Calculated properties

Compound	Space group	measured	Method	Result
barium copper tin sulfide (BaCu2SnS4)	Ama2	BaCu2SnS4 (trigonal, P31): density = 4.582 g/cm³ (calculated from X-ray cell)	r2SCAN+rVV10	density 4.61 g/cm³; energy above competing phases -7 meV/atom; cohesive energy 4.26 eV/atom
copper tantalum sulfide (Cu3Ta14S24)	P1	-	r2SCAN+rVV10	density 7.98 g/cm³; energy above competing phases -5 meV/atom; cohesive energy 6.13 eV/atom; states at Fermi level 0.23 per eV per atom
barium gold oxide (BaAu2O4)	I4_1/a	-	DFT (r2SCAN)	density 9.19 g/cm³; energy above competing phases -227 meV/atom; cohesive energy 4.11 eV/atom
barium tin niobium oxide (Ba6SnNb4O18)	R-3m	-	r2SCAN+rVV10	density 6.47 g/cm³; energy above competing phases -5 meV/atom; cohesive energy 6.44 eV/atom
In15MoTe8S16	Cm	-	HSEsol	density 4.51 g/cm³; energy above competing phases 102 meV/atom
nickeline (NiAs)	-	density = 7.784 g/cm³ (nickeline)	r2SCAN-L	density 7.69 g/cm³; states at Fermi level 0.52 per eV per atom
tetragonal PbTiO3	-	density = 7.9 g/cm³ (single crystal)	DFT (r2SCAN)	density 7.60 g/cm³; energy above competing phases -27 meV/atom; cohesive energy 5.75 eV/atom
Rb3FeS3	Cmce	-	DFT (r2SCAN)	density 3.14 g/cm³; energy above competing phases -22 meV/atom; cohesive energy 3.44 eV/atom
Ba9In4	I4/m	-	DFT (r2SCAN)	density 4.71 g/cm³; energy above competing phases 14 meV/atom; cohesive energy 2.55 eV/atom; states at Fermi level 1.28 per eV per atom
Sr15MnGe16O48	Cm	-	DFT (r2SCAN)	density 6.24 g/cm³; energy above competing phases 102 meV/atom; cohesive energy 5.24 eV/atom
palladium platinum sulfide (PdPt31S32)	Immm	-	DFT (r2SCAN)	density 9.98 g/cm³; energy above competing phases 0 meV/atom; cohesive energy 4.84 eV/atom
Mg3AuCd2	Cmmm	-	DFT (r2SCAN)	density 7.01 g/cm³; energy above competing phases 18 meV/atom; cohesive energy 2.06 eV/atom; states at Fermi level 0.28 per eV per atom
ZrSiTe	P4/nmm	density = 6.309 g/cm³ (tetragonal, X-ray density from lattice parameters)	r2SCAN+rVV10	density 6.12 g/cm³; energy above competing phases -46 meV/atom; cohesive energy 5.35 eV/atom; states at Fermi level 0.21 per eV per atom
ZnNiSi2O6	Pbca	-	r2SCAN+U	density 4.29 g/cm³; energy above competing phases 11 meV/atom
Bi7Cu16TaO32	C2	-	r2SCAN+U	density 8.28 g/cm³; energy above competing phases 42 meV/atom
Ti12ON2	P312	-	DFT (r2SCAN)	density 4.73 g/cm³; cohesive energy 5.54 eV/atom; states at Fermi level 0.781 per eV per atom